DFT results

Task: estimate the ωB97M(2) with measured sublimation enthalpies result for the reaction Ru(dmpd)2(g) + 8 O3(g) → Ru(s) + 10 CO2(g) + 4 CO(g) + 11 H2(g) (dmpd: 2,4-dimethylpentadienyl) (remark: the same calculation in ωB97M-V missed its lab check).
Answer: reaction enthalpy at 298 K -60.29 eV